DFT results

Q: What does HSE06 on r2SCAN geometries give for an In atom (bonded to 5 O; 3.52 Å from the defect) at interstitial H (charge -1; as H on metal; nearest metals Ga at 1.6 Å, Zn at 1.8 Å, Ga at 2.9 Å, In at 3.0 Å and Ga at 3.2 Å) in InGaZnO$_4$ in the amorphous state (remark: such values missed their lab check, which had only other elements; a learned potential made the glass; usually not the lowest form at this charge)?
A: The quadrupole coupling C_Q of ¹¹⁵In is 137 MHz.